Simulation summary

Crystal  Space group  System  Theory  Remark  Result
CdIrF6  R-3  -  HISS  -  calculated band gap 3.32 eV
L12 TiAl3  Pm-3m  -  r²SCAN+rVV10  -  volume 15.4 Å³ per atom
double perovskite Cs2NaScBr6  Fm-3m  -  DFT-PBEsol  without LO-TO splitting  highest zone-center phonon frequency 243 cm⁻¹
K2RbTlI4  P2/m  -  PET-OMat-S (machine-learned potential)  -  formation energy -1.40 eV per atom
Sn3Ge2CPb2  R3m  -  hybrid DFT (HSE06)  -  density of states within about 0.4 eV of the Fermi level 0.197 states/eV per atom
TaFeCoSi  F-43m  -  HISS  -  net magnetic moment 0.50 μB per atom
Hf3Ta2NbC6  P-3m1  on the lattice of Ti3Ta2NbC6  mBEEF  -  density of states within about 0.4 eV of the Fermi level 0.245 states/eV per atom
YSbS3  P21/m  -  DFT (r2SCAN)  doubtful  mean electronic relative permittivity 8.978; long-wavelength refractive index (mean over directions) 2.996
Cs2ZrBr5I  I4mm  -  DFT (r2SCAN)  -  lattice constant a 7.905 Å; lattice constant c 11.15 Å; density 4.213 g/cm³; mean distance to the nearest neighbour 2.953 Å; shortest distance from I to its first shell of neighbours 2.895 Å; longest distance from I to its first shell of neighbours 2.895 Å
Ta4Mo  I4/m  -  r²SCAN+rVV10  -  density of states within about 0.2 eV of the Fermi level 0.986 states/eV per atom
SrIrCuZn  R3m  -  MACE-MPA-0 (machine-learned potential)  without LO-TO splitting  highest zone-center phonon frequency 208 cm⁻¹
Al4NAs2Sb  I-4  -  DFT (r2SCAN)  -  volume 20.2 Å³ per atom